Calculated properties

the intermediate in the aqueous cleavage of the Si-N bond of Si(OPO(OH)2)(OH)2-NHSiH3 (a cluster model of nitride in phosphoric acid) by OH⁻, 3 further explicit waters, etchant at 1 mol/L, associative path; at this point: adduct
functional: ωB97M-V/SMD//B3LYP-D4
Wiberg bond index (WBI) for the Si-N bond to the departing group: 0.38
IAO partial charge of the central Si: 1.85 e
intrinsic atomic orbital (IAO) charge of the departing nitrogen: -0.94 e

pristine Au(111), ordered monolayer of the phosphonic acid C8H19O3P (R-PO(OH)2 → RPO3* + H2, R = octyl), 3.43 molecules per nm², 1 per cell
functional: BEEF-vdW on rev-vdW-DF2 geometries
remark: this kind of calculation missed its lab check; such changes were mostly too negative; without the herringbone reconstruction
Φ_coated − Φ_uncoated: 0.23 eV

rock-salt TaC (Fm-3m), Ge on Ta's site
functional: RPBE
remark: not checked against measurements
defect relaxation volume: 0.7 Å³
rate of change of formation energy with (001) in-plane biaxial tensile strain: -23 meV/%
∂E_form/∂ε for [100] uniaxial loading with free lateral relaxation, tensile strain positive: -10 meV/%

fluorinated α-Al2O3(0001), with 10.2 F per nm², reaction Al(TMEDA)* + 3 F* → Al vacancy + AlF3(TMEDA)(g) (TMEDA = tetramethylethylenediamine) at a top Al atom (originally bonded to 3 F and 3 O), in a rebuilt form of the surface, 1.37 nm² cell
functional: r2SCAN+rVV10
remark: not checked against measurements; the starting site has a lower form; the surface has many rebuilt forms, and lower ones may exist
etch product desorption energy: 4.98 eV

dimerized Si(100) (2×1) with a monolayer of H, one on each dimer atom, C atom (in C3H6O2; bonded to 3 H and C) of reacted EtCOOH (inserted into a surface Si-Si bond), coverage 0.85 per nm²
functional: r2SCAN ΔSCF on r2SCAN+rVV10 geometries
remark: other products may be lower
C 1s core-level binding energy (CLBE, from the surface's pre-adsorption vacuum level, aligned to one measured peak): 289.98 eV

fluorinated β-Ga2O3(010) with 11.6×10¹⁴ F/cm², reaction Ga(THF)* + 3 F* → Ga vacancy + GaF3(THF)(g) at a top Ga atom (originally bonded to 3 F and 2 O), 1.37 nm² cell
functional: rev-vdW-DF2//r2SCAN+rVV10
remark: not checked against measurements; the surface is metastable, as it has a lower form
etch product desorption energy: 4.27 eV

alpha-quartz SiO2 (P3221), Ge_{Si}–O_{i}, charge -1, spin 1/2, about C1 symmetry, nucleus: O with 1 Si at 1.60 Å and 1 Ge at 1.76 Å, 2.65 Å from the atom with the most spin
functional: DD-PBE0 on HSE06 geometries
¹⁷O Fermi contact term: 7.42 MHz
uniaxial hyperfine constant b of the oxygen-17 nucleus (A∥ = a + 2b): 0.41 MHz
¹⁷O NQCC: -6.59 MHz
net spin within the atom's Voronoi cell: -0.005 electrons

amorphous InGaZnO4 with 6.9 OH per nm², C atom (bonded to 3 H and N; C-N 1.47 Å; one of 5 alike) of intact adsorbed ZrCp(NMe2)3, coverage 0.86 per nm²
functional: PBEsol ΔSCF on r2SCAN+rVV10 geometries
remark: its lab check passed, but had no case like this; one small patch, and a learned potential made the glass; the surface is metastable, as it has a lower form; at best metastable, as a reacted form is lower
C 1s core-level binding energy (CLBE, from the surface's pre-adsorption vacuum level, aligned to one measured peak): 290.28 eV